crystal, symmetry, system, theory, result
La2Pt3Sb, Fmmm, -, DFT-r2SCAN, avg. Im ε_inter for λ from 800 to 2500 nm 36
NbTiC, R-3m, -, DFT-r2SCAN, electronic density of states at the Fermi level N(EF) 0.54 per eV per atom
Sn₅In₅Ca₂, P-1, -, DFT-r2SCAN, CIE 1976 lightness 90; color coordinate a* -1; colour coordinate b* 1; CIELAB chroma 1
PdMoZr₆, I4/mmm, -, DFT-r2SCAN, "ε″ (interband, 0.5 eV) 125; ε″ (interband, 0.75 eV) 62; ε″ (interband, 1 eV) 44; ε″ (interband, 1.25 eV) 30; ε″ (interband, 1.5 eV) 31; ε″ (interband, 2 eV) 26"
FrMgP, P4/nmm, -, r2SCAN+rVV10, me* (∥ ab) 0.27 m₀; electron mass parallel to the c-axis 0.52 m₀
UCdRb₂Se₄, P2/m, -, r2SCAN+rVV10 shifted to the HSE06 gap, theoretical energy difference ΔE (absorption onset minus band gap) 0.52 eV; absorption threshold for vertical transitions at α = 10 μm⁻¹ 3.23 eV; optical absorption coefficient for vertical transitions at a wavelength of 589 nm 0.00 per μm; ideal solar cell efficiency for a 0.5 μm thick absorber with direct absorption only 5.1 %
SnTi₂Hf, P4/mmm, -, DFT-r2SCAN, unscreened Drude plasma energy 2.83 eV; smallest eigenvalue of the unscreened plasma frequency tensor 2.72 eV; energy of the lowest plasmon mode 17.24 eV; −ε1/ε2 at 633 nm 0.07; total solar absorptance of an opaque surface 45 %; daylight transmission at 10 nm thickness 27 %
Ta₅Ge, Cmmm, -, DFT-r2SCAN, 44 component of the elastic stiffness tensor in Voigt notation 118 GPa; 55 component of the elastic stiffness tensor in Voigt notation 107 GPa; 66 component of the elastic stiffness tensor in Voigt notation 22.2 GPa
C12H11BrN2O2S, P-1, -, r2SCAN+rVV10, magnitude of e²qQ/h at the Br site 45.0 MHz; highest ν_NQR(Br) 23.2 MHz
CdAgTeBr, R3m, -, r2SCAN+rVV10, theoretical band gap 1.17 eV
C₁₅H₁₂S₈, P2₁/c, -, DFT-HSE06, theoretical band gap 2.55 eV
MoAgRbCl₆, P312, -, r2SCAN+U+rVV10 shifted to the HSE06 gap, ordinary refractive index at 589 nm 1.91; real part of the refractive index for E ∥ c at 589 nm 1.84
In₃Y₇N₂, Cmmm, -, DFT-r2SCAN, Re(ε) at 633 nm 4.2; Im(ε) at 633 nm 22
Al₃YO₆, C2/c, -, DFT-r2SCAN, E(VB) − E(VB−1) 0.25 eV
huntite-type thulium aluminium borate, -, -, r2SCAN shifted to the HSE06 gap, ordinary refractive index at 589 nm 1.75; real part of the refractive index for E ∥ c at 589 nm 1.68
SnCl₄·3H₂O, P2₁/c, Mössbauer signal from 119Sn nuclei, r2SCAN+rVV10, isomer shift (IS) at the Sn site relative to CaSnO₃ or SnO₂ 0.49 mm/s; Mössbauer quadrupole splitting of tin 0.72 mm/s; principal component of the electric field gradient at the tin site -8.64 ×10²¹ V/m²; EFG asymmetry parameter η at the Sn site 0.26